DFT results

AuBO3 (#14) | r²SCAN+rVV10 shifted to the HSE06 gap | refractive index at long wavelengths 2.19 | electronic permittivity 4.78 | refractive index at 589 nm 2.32 | birefringence at long wavelengths 0.560 | birefringence at 589 nm 0.701 | Abbe number 8.9
Ta5Y11O28 (#6) | r²SCAN shifted to the HSE06 gap | refractive index at long wavelengths 2.13 | electronic permittivity 4.55 | refractive index at 589 nm 2.30 | birefringence at long wavelengths 0.108 | birefringence at 589 nm 0.282 | onset of direct absorption at 1 per μm 2.16 eV